First-principles data

Within optB88-vdW+U, CoFeCaP2 (I-4m2) (constrained to the BaFeCoP2 lattice) is found to have a density of states N(E) averaged over approximately E_F ± 0.2 eV of 0.483 states/eV per atom. Ga2Sc6N (Fm-3m) was studied in DFT (r2SCAN), where its compression modulus equals 84 GPa. Within LAK, ZnCd5 (P-6m2) (remark: doubtful: it relaxed to a cell whose proportions differ from the given one's by over 8%) is found to have a density of states N(E) averaged over approximately E_F ± 0.2 eV of 0.217 states/eV per atom. Within PET-OMat-S (machine-learned potential), Bi2Ti4O11 (bismuth tetratitanate) (C2/m) ((001) in-plane biaxial strain of +2%) is found to have an E_strain of 7.722 meV/atom and an avg. in-plane stress (+ = tension) of 4.793 GPa. Within DFT (r2SCAN), ZnCo4Zr3 (R-3m) is found to have a formation enthalpy of -0.28 eV/atom. Within SevenNet-l3i5 (machine-learned potential), ZrSc2In2 (I4/mmm) (remark: doubtful: the cell is unstable against strain in DFT) is found to have a compression modulus of 57 GPa. Within DFT (r2SCAN), ZrHf5C2 (C2/m) is found to have a mean atomic volume of 18.4 Å3/atom. Within HSE06+BSE, NbLuMg2O6 (R3) (remark: doubtful) is found to have a binding energy of the lowest zero-momentum exciton of 1.095 eV, a lowest optically allowed excitonic transition energy of 4.384 eV and a n_BSE(589 nm) of 2.139.